First-principles data

| crystal | system | method | remark | result |
|---|---|---|---|---|
| adlayer of tmeda on Co/Si-terminated CoSi(100) | 1.56 nm² cell, tmeda: tetramethylethylenediamine | rev-vdW-DF2 | not checked against measurements | mean adsorption energy per adsorbate (negative if bound) (0.6 per nm²) -2.04 eV; mean adsorption energy per adsorbate (negative if bound) (1.3 per nm²) -1.67 eV; mean adsorption energy per adsorbate (negative if bound) (2.6 per nm²) -1.45 eV |
| chd (1,3-cyclohexadiene) adsorbed on Ir(111) | 1.03 nm² cell, chd: 1,3-cyclohexadiene | r²SCAN+rVV10//rev-vdW-DF2 | not checked against measurements | mean adsorption energy per adsorbate (negative if bound) (1.0 per nm²) -2.97 eV; mean adsorption energy per adsorbate (negative if bound) (1.9 per nm²) -2.76 eV; mean adsorption energy per adsorbate (negative if bound) (2.9 per nm²) -2.59 eV |
| an adlayer of cymene on Ru(10-11) | 1.59 nm² cell, cymene: p-cymene | RPBE//rev-vdW-DF2 | not checked against measurements; at best metastable in rev-vdW-DF2; a forced packing, past saturation | mean adsorption energy per adsorbate (negative if bound) (3.2 per nm²) 2.75 eV; mean adsorption energy per adsorbate (negative if bound) (3.8 per nm²) 4.02 eV |
| NO adlayer on the Si/Ti-terminated C54-TiSi2(131) surface (a < b < c) | A = 1.11 nm² | rev-vdW-DF2 | not checked against measurements | mean adsorption energy per adsorbate (negative if bound) (0.9 per nm²) -3.75 eV; mean adsorption energy per adsorbate (negative if bound) (3.6 per nm²) -3.35 eV; mean adsorption energy per adsorbate (negative if bound) (5.4 per nm²) -2.98 eV; mean adsorption energy per adsorbate (negative if bound) (10.9 per nm²) -2.25 eV |
| NO adsorbed on Si-terminated tetragonal MoSi2(112) | A = 1.24 nm² | rev-vdW-DF2 | not checked against measurements; the surface itself rearranges | mean adsorption energy per adsorbate (negative if bound) (3.2 per nm²) -2.66 eV; mean adsorption energy per adsorbate (negative if bound) (4.8 per nm²) -2.67 eV; mean adsorption energy per adsorbate (negative if bound) (9.7 per nm²) -2.53 eV |
| AlCl adlayer on Al-terminated Al3Ta(110) | A = 1.4 nm² | RPBE//rev-vdW-DF2 | not checked against measurements; at best metastable in rev-vdW-DF2 | mean adsorption energy per adsorbate (negative if bound) (0.7 per nm²) -1.16 eV; mean adsorption energy per adsorbate (negative if bound) (7.2 per nm²) -1.46 eV; mean adsorption energy per adsorbate (negative if bound) (10.8 per nm²) -1.16 eV; mean adsorption energy per adsorbate (negative if bound) (11.5 per nm²) -1.02 eV |
| CO(ads) on Mo(110) | A = 1.12 nm² | RPBE//rev-vdW-DF2 | - | mean adsorption energy per adsorbate (negative if bound) (0.9 per nm²) -1.35 eV; mean adsorption energy per adsorbate (negative if bound) (3.6 per nm²) -1.43 eV; mean adsorption energy per adsorbate (negative if bound) (5.3 per nm²) -1.39 eV; mean adsorption energy per adsorbate (negative if bound) (7.1 per nm²) -1.39 eV; mean adsorption energy per adsorbate (negative if bound) (8.9 per nm²) -1.34 eV; mean adsorption energy per adsorbate (negative if bound) (10.7 per nm²) -1.29 eV |
| layer of adsorbed PF3 on β-Mo2N(001) with mixed Mo/N termination | A = 1.08 nm² | rev-vdW-DF2 | not checked against measurements | mean adsorption energy per adsorbate (negative if bound) (5.6 per nm²) -1.34 eV |
| CO adlayer on Si-terminated Mo5Si3(110) | A = 1.01 nm² | RPBE//rev-vdW-DF2 | not checked against measurements; a forced packing, past saturation | mean adsorption energy per adsorbate (negative if bound) (12.9 per nm²) -0.20 eV; mean adsorption energy per adsorbate (negative if bound) (14.9 per nm²) 0.00 eV |
| adlayer of cod on Al-terminated θ-CuAl2(001) | 1.46 nm² cell, cod: 1,5-cyclooctadiene | RPBE//rev-vdW-DF2 | not checked against measurements; the surface itself rearranges; a forced packing, past saturation | mean adsorption energy per adsorbate (negative if bound) (4.1 per nm²) 1.54 eV; mean adsorption energy per adsorbate (negative if bound) (4.8 per nm²) 3.04 eV |
| AlCl adlayer on Al-terminated RuAl(100) | A = 1.07 nm² | RPBE//rev-vdW-DF2 | not checked against measurements; at best metastable in rev-vdW-DF2 | mean adsorption energy per adsorbate (negative if bound) (11.2 per nm²) -0.89 eV |
| an adlayer of P(CH3)3 on Cu(111) | 0.9 nm² cell | optB88-vdW//rev-vdW-DF2 | - | mean adsorption energy per adsorbate (negative if bound) (1.1 per nm²) -1.51 eV; mean adsorption energy per adsorbate (negative if bound) (2.2 per nm²) -1.39 eV; mean adsorption energy per adsorbate (negative if bound) (3.3 per nm²) -1.17 eV |
| NO on NiAl(110) with mixed Al/Ni termination | A = 0.94 nm² | rev-vdW-DF2 | not checked against measurements; at best metastable in rev-vdW-DF2 | mean adsorption energy per adsorbate (negative if bound) (12.8 per nm²) -1.54 eV |
| PF3(ads) on Rh(111) | A = 1.01 nm² | r²SCAN+rVV10//rev-vdW-DF2 | a forced packing, past saturation; the slab's lower magnetic state isn't used | mean adsorption energy per adsorbate (negative if bound) (7.0 per nm²) -1.67 eV |
| layer of adsorbed NH3 on N-terminated ε-TaN(10-11) | A = 1.12 nm² | optB88-vdW//rev-vdW-DF2 | not checked against measurements | mean adsorption energy per adsorbate (negative if bound) (0.9 per nm²) -1.72 eV; mean adsorption energy per adsorbate (negative if bound) (3.6 per nm²) -1.55 eV; mean adsorption energy per adsorbate (negative if bound) (4.5 per nm²) -1.29 eV; mean adsorption energy per adsorbate (negative if bound) (5.4 per nm²) -1.11 eV |
| adsorbed layer of PF3 on Si-terminated MnP-type RhSi(011), indexed with b < a < c | A = 1.58 nm² | r²SCAN+rVV10//rev-vdW-DF2 | not checked against measurements | mean adsorption energy per adsorbate (negative if bound) (0.6 per nm²) -1.45 eV; mean adsorption energy per adsorbate (negative if bound) (1.3 per nm²) -1.46 eV; mean adsorption energy per adsorbate (negative if bound) (1.9 per nm²) -1.47 eV; mean adsorption energy per adsorbate (negative if bound) (2.5 per nm²) -1.48 eV; mean adsorption energy per adsorbate (negative if bound) (3.2 per nm²) -1.42 eV; mean adsorption energy per adsorbate (negative if bound) (3.8 per nm²) -1.39 eV |
| CH3(ads) on δ-Ni2Si(100), Ni termination, axes chosen so that b < a < c | A = 1.05 nm² | r²SCAN+rVV10//rev-vdW-DF2 | not checked against measurements | mean adsorption energy per adsorbate (negative if bound) (9.6 per nm²) -1.71 eV |
| CO on TiN(100) with mixed N/Ti termination | A = 1.07 nm² | r²SCAN+rVV10//rev-vdW-DF2 | not checked against measurements; the surface itself rearranges; a forced packing, past saturation | mean adsorption energy per adsorbate (negative if bound) (14.9 per nm²) -0.37 eV |
| CO(ads) on W(110) | A = 1.14 nm² | rev-vdW-DF2 | at best metastable in rev-vdW-DF2; a forced packing, past saturation | mean adsorption energy per adsorbate (negative if bound) (18.4 per nm²) -0.89 eV |
| adlayer of tmeda on Ni(111) | 1.32 nm² cell, tmeda: tetramethylethylenediamine | optB88-vdW//rev-vdW-DF2 | not checked against measurements | mean adsorption energy per adsorbate (negative if bound) (0.8 per nm²) -1.81 eV; mean adsorption energy per adsorbate (negative if bound) (1.5 per nm²) -1.62 eV; mean adsorption energy per adsorbate (negative if bound) (2.3 per nm²) -1.33 eV; mean adsorption energy per adsorbate (negative if bound) (3.0 per nm²) -1.21 eV |
| overlayer of NO species on the ScSi(010) slab terminated by both Sc and Si atoms (bulk axes c < a < b) | A = 1.16 nm² | optB88-vdW//rev-vdW-DF2 | not checked against measurements; the surface itself rearranges; at best metastable in rev-vdW-DF2; the program warned about an electronic state; may be far too high, as forms that rebuild the surface were set aside | mean adsorption energy per adsorbate (negative if bound) (8.6 per nm²) -3.47 eV |
| C2H4* on Si-terminated IrSi(011) (axis setting b < a < c) | A = 1.57 nm² | RPBE//rev-vdW-DF2 | not checked against measurements | mean adsorption energy per adsorbate (negative if bound) (0.6 per nm²) -0.47 eV; mean adsorption energy per adsorbate (negative if bound) (4.4 per nm²) -0.51 eV; mean adsorption energy per adsorbate (negative if bound) (5.1 per nm²) -0.51 eV |
| NO adlayer on Si-terminated NbSi2(10-12) | A = 1.53 nm² | optB88-vdW//rev-vdW-DF2 | not checked against measurements; the surface itself rearranges | mean adsorption energy per adsorbate (negative if bound) (3.9 per nm²) -2.62 eV; mean adsorption energy per adsorbate (negative if bound) (5.2 per nm²) -2.60 eV |
| an adlayer of CO on Si-terminated CoSi2(111) | 1.12 nm² cell | rev-vdW-DF2 | not checked against measurements | mean adsorption energy per adsorbate (negative if bound) (12.6 per nm²) -0.68 eV |
| an adlayer of PF3 on Al/Rh-terminated RhAl(110) | 1.01 nm² cell | optB88-vdW//rev-vdW-DF2 | not checked against measurements; a forced packing, past saturation | mean adsorption energy per adsorbate (negative if bound) (6.9 per nm²) -0.66 eV; mean adsorption energy per adsorbate (negative if bound) (7.9 per nm²) 0.05 eV |
| AlCl(ads) on Co(0001) | A = 0.85 nm² | optB88-vdW//rev-vdW-DF2 | not checked against measurements; a forced packing, past saturation; the program warned about an electronic state | mean adsorption energy per adsorbate (negative if bound) (11.8 per nm²) -2.11 eV |
| CO adlayer on Si-terminated Mo3Si(110) | A = 1.35 nm² | r²SCAN+rVV10//rev-vdW-DF2 | not checked against measurements | mean adsorption energy per adsorbate (negative if bound) (0.7 per nm²) -1.72 eV; mean adsorption energy per adsorbate (negative if bound) (3.0 per nm²) -1.74 eV; mean adsorption energy per adsorbate (negative if bound) (5.9 per nm²) -1.71 eV; mean adsorption energy per adsorbate (negative if bound) (11.8 per nm²) -1.21 eV |
| NO on CoAl(110) with mixed Al/Co termination | A = 0.91 nm² | rev-vdW-DF2 | not checked against measurements | mean adsorption energy per adsorbate (negative if bound) (1.1 per nm²) -2.72 eV; mean adsorption energy per adsorbate (negative if bound) (4.4 per nm²) -2.76 eV; mean adsorption energy per adsorbate (negative if bound) (6.6 per nm²) -2.47 eV; mean adsorption energy per adsorbate (negative if bound) (8.8 per nm²) -2.32 eV; mean adsorption energy per adsorbate (negative if bound) (9.9 per nm²) -2.23 eV; mean adsorption energy per adsorbate (negative if bound) (13.2 per nm²) -2.03 eV |
| NO adlayer on Al-terminated Al3Ti(110) | A = 1.4 nm² | optB88-vdW//rev-vdW-DF2 | not checked against measurements; the surface itself rearranges | mean adsorption energy per adsorbate (negative if bound) (4.3 per nm²) -3.03 eV |
| NO adlayer on Si-terminated TaSi2(10-12) | A = 1.53 nm² | rev-vdW-DF2 | not checked against measurements; the surface itself rearranges; at best metastable in rev-vdW-DF2 | mean adsorption energy per adsorbate (negative if bound) (5.2 per nm²) -2.55 eV; mean adsorption energy per adsorbate (negative if bound) (6.5 per nm²) -2.49 eV; mean adsorption energy per adsorbate (negative if bound) (9.2 per nm²) -2.21 eV |
| an adlayer of NH3 on Ru/Si-terminated CsCl-type RuSi(110) | 0.97 nm² cell | RPBE//rev-vdW-DF2 | not checked against measurements | mean adsorption energy per adsorbate (negative if bound) (8.2 per nm²) 0.14 eV |
| an adlayer of CH3 on Si-terminated tetragonal WSi2(112) | 1.24 nm² cell | optB88-vdW//rev-vdW-DF2 | not checked against measurements | mean adsorption energy per adsorbate (negative if bound) (0.8 per nm²) -2.87 eV; mean adsorption energy per adsorbate (negative if bound) (3.2 per nm²) -2.82 eV; mean adsorption energy per adsorbate (negative if bound) (4.8 per nm²) -2.77 eV |